First-principles data

compound; system; theory; remark; result
unsupported 2-cation-layer ZrO2 (111) slab cleaved from the cubic Fm-3m phase; unpassivated, symmetry enforced; r2SCAN+rVV10; "not checked against measurements; keeps its phase only while its symmetry is held"; interlayer separation Δz between cation planes 1 and 2 (plane 1 at the surface, two-face average) 2.847 Å
slab model of the tetragonal Hf0.5Zr0.5O2 (112) surface (P42/nmc, free-standing, 8 cation layers); Miller indices referred to a 3.6 × 3.6 × 5.2 Å cell, alternating Hf and Zr planes, under -3% biaxial strain, clean surfaces; r2SCAN+rVV10; "not checked against measurements; the film left that phase as it relaxed, and what it became depends on the search"; "interlayer separation Δz between cation planes 1 and 2 (plane 1 at the surface, two-face average) 1.688 Å; interlayer separation Δz between cation planes 2 and 3 (plane 1 at the surface, two-face average) 2.006 Å; interlayer separation Δz between cation planes 3 and 4 (plane 1 at the surface, two-face average) 2.024 Å; interlayer separation Δz between cation planes 4 and 5 (plane 1 at the surface, two-face average) 1.947 Å"
unsupported 5-cation-layer HfO2 (-111) slab cleaved from the monoclinic P21/c phase; adsorbate-free; r2SCAN+rVV10; not checked against measurements; "interlayer separation Δz between cation planes 1 and 2 (plane 1 at the surface, two-face average) 3.150 Å; interlayer separation Δz between cation planes 2 and 3 (plane 1 at the surface, two-face average) 3.140 Å"